Calculated properties

At the DFT (r2SCAN) level, CdBeTe2 (I-42d) shows a largest principal value of the r2SCAN BTE lattice thermal conductivity tensor at 300 K of 6.77 W m-1 K-1.
According to DFT (r2SCAN), CsO₆Te₂ (R3̄m) has a largest principal value of the r2SCAN BTE lattice thermal conductivity tensor at 300 K of 2.54 W m-1 K-1.
At the DFT (r2SCAN) level, Cu2ZnSiSeS3 (Cm) shows a largest principal value of the r2SCAN BTE lattice thermal conductivity tensor at 300 K of 7.36 W m-1 K-1.
At the DFT (r2SCAN) level, Zn5SeS4 (I-4) (temperature: 300) shows a largest principal value of the r2SCAN BTE lattice thermal conductivity tensor at 300 K of 24.07 W m-1 K-1, an isotropic average of the lattice thermal conductivity tensor at 300 K without isotopic disorder (phonon Boltzmann equation, r2SCAN meta-GGA) of 25.28 W m-1 K-1, a fractional four-phonon contribution to the inverse lifetime of heat-carrying phonons at 300 K from Boltzmann transport theory at the r2SCAN level of 15.3 %, a r2SCAN BTE mean free path Λ_50 at 50% thermal conductivity accumulation at 300 K of 270.4 nm, a lattice thermal conductivity along the a axis at 300 K from the Boltzmann transport equation with r2SCAN of 24.07 W m-1 K-1 and a r2SCAN lattice thermal conductivity κ_L in the b direction at 300 K from the phonon Boltzmann equation of 24.07 W m-1 K-1.
According to r2SCAN+rVV10, Mg₂P₂Sr (P3̄m1) has a largest principal value of the r2SCAN BTE lattice thermal conductivity tensor at 300 K of 8.41 W m-1 K-1.
According to r2SCAN+rVV10, ZnInSbTe (R3m) has a largest principal value of the r2SCAN BTE lattice thermal conductivity tensor at 300 K of 7.76 W m-1 K-1.
According to r2SCAN+rVV10, ZnGaAsTe (R3m) has a largest principal value of the r2SCAN BTE lattice thermal conductivity tensor at 300 K of 18.03 W m-1 K-1.
According to DFT (r2SCAN), MgTe (F-43m) (temperature: 300) has a largest principal value of the r2SCAN BTE lattice thermal conductivity tensor at 300 K of 18.07 W m-1 K-1, an isotropic average of the lattice thermal conductivity tensor at 300 K without isotopic disorder (phonon Boltzmann equation, r2SCAN meta-GGA) of 19.16 W m-1 K-1, a fractional four-phonon contribution to the inverse lifetime of heat-carrying phonons at 300 K from Boltzmann transport theory at the r2SCAN level of 18.9 %, a r2SCAN BTE mean free path Λ_50 at 50% thermal conductivity accumulation at 300 K of 122.4 nm, a lattice thermal conductivity along the a axis at 300 K from the Boltzmann transport equation with r2SCAN of 18.07 W m-1 K-1 and a r2SCAN lattice thermal conductivity κ_L in the b direction at 300 K from the phonon Boltzmann equation of 18.07 W m-1 K-1.
At the r2SCAN+rVV10 level, Ga₂SbSe₄ (P4/nnc) shows a largest principal value of the r2SCAN BTE lattice thermal conductivity tensor at 300 K of 3.87 W m-1 K-1.
At the r2SCAN+rVV10 level, AgCdAlTe3 (Cm) shows a largest principal value of the r2SCAN BTE lattice thermal conductivity tensor at 300 K of 2.05 W m-1 K-1.
According to r2SCAN+rVV10, Cu2ZnSiTe4 (I-4) (temperature: 300) has a largest principal value of the r2SCAN BTE lattice thermal conductivity tensor at 300 K of 8.81 W m-1 K-1, an isotropic average of the lattice thermal conductivity tensor at 300 K without isotopic disorder (phonon Boltzmann equation, r2SCAN meta-GGA) of 8.89 W m-1 K-1, a fractional four-phonon contribution to the inverse lifetime of heat-carrying phonons at 300 K from Boltzmann transport theory at the r2SCAN level of 14.5 %, a r2SCAN BTE mean free path Λ_50 at 50% thermal conductivity accumulation at 300 K of 143.5 nm, a lattice thermal conductivity along the a axis at 300 K from the Boltzmann transport equation with r2SCAN of 8.81 W m-1 K-1 and a r2SCAN lattice thermal conductivity κ_L in the b direction at 300 K from the phonon Boltzmann equation of 8.81 W m-1 K-1.
At the DFT (r2SCAN) level, Cd₃O₇Zr₂ (Cmc2₁) shows a largest principal value of the r2SCAN BTE lattice thermal conductivity tensor at 300 K of 2.27 W m-1 K-1.
At the DFT (r2SCAN) level, F₈Sc₂Sr (C2/m) shows a largest principal value of the r2SCAN BTE lattice thermal conductivity tensor at 300 K of 3.89 W m-1 K-1.
At the DFT (r2SCAN) level, LiCaAs (Pnma) shows a largest principal value of the r2SCAN BTE lattice thermal conductivity tensor at 300 K of 6.21 W m-1 K-1.
According to r2SCAN+rVV10, CaHgCd2Se4 (I-42m) has a largest principal value of the r2SCAN BTE lattice thermal conductivity tensor at 300 K of 0.66 W m-1 K-1.
According to r2SCAN+rVV10, matlockite-type BiIO has a largest principal value of the r2SCAN BTE lattice thermal conductivity tensor at 300 K of 3.71 W m-1 K-1.
According to DFT (r2SCAN), AgTe₂Tm (P3m1) (temperature: 300) has a largest principal value of the r2SCAN BTE lattice thermal conductivity tensor at 300 K of 0.96 W m-1 K-1, an isotropic average of the lattice thermal conductivity tensor at 300 K without isotopic disorder (phonon Boltzmann equation, r2SCAN meta-GGA) of 0.85 W m-1 K-1, a fractional four-phonon contribution to the inverse lifetime of heat-carrying phonons at 300 K from Boltzmann transport theory at the r2SCAN level of 26.9 %, a r2SCAN BTE mean free path Λ_50 at 50% thermal conductivity accumulation at 300 K of 38.3 nm, a lattice thermal conductivity along the a axis at 300 K from the Boltzmann transport equation with r2SCAN of 0.96 W m-1 K-1 and a r2SCAN lattice thermal conductivity κ_L in the b direction at 300 K from the phonon Boltzmann equation of 0.96 W m-1 K-1.
According to DFT (r2SCAN), AsBi₃Mo₂O₁₂ (P1) has a largest principal value of the r2SCAN BTE lattice thermal conductivity tensor at 300 K of 1.96 W m-1 K-1.
According to DFT (r2SCAN), LuO₂Rb (R3̄m) has a largest principal value of the r2SCAN BTE lattice thermal conductivity tensor at 300 K of 11.33 W m-1 K-1 and a r2SCAN isotope effect P = (κ_pure − κ_nat)/κ_nat on the lattice thermal conductivity at 300 K of 0.84 %.
At the DFT (r2SCAN) level, GaNaO₆Si₂ (C2/c) shows a largest principal value of the r2SCAN BTE lattice thermal conductivity tensor at 300 K of 9.30 W m-1 K-1.
At the r2SCAN+rVV10 level, ilmenite-type AsLiO₃ (R3̄) shows a largest principal value of the r2SCAN BTE lattice thermal conductivity tensor at 300 K of 29.26 W m-1 K-1.
At the DFT (r2SCAN) level, Cu₃TaTe₄ (P4̄3m) shows a largest principal value of the r2SCAN BTE lattice thermal conductivity tensor at 300 K of 4.37 W m-1 K-1 and a r2SCAN isotope effect P = (κ_pure − κ_nat)/κ_nat on the lattice thermal conductivity at 300 K of 1.18 %.
According to DFT (r2SCAN), BaCu₂O₂ (I4₁/amd) has a largest principal value of the r2SCAN BTE lattice thermal conductivity tensor at 300 K of 3.21 W m-1 K-1.